| Compound | Symmetry | Functional | ΔE_f [eV/atom] |
|---|---|---|---|
| Ni5TiP | P4/mmm | PBEsol | -0.53 |
| ordered Hf0.5Zr0.5WSi2 | Pm | r²SCAN+SOC | -0.43 |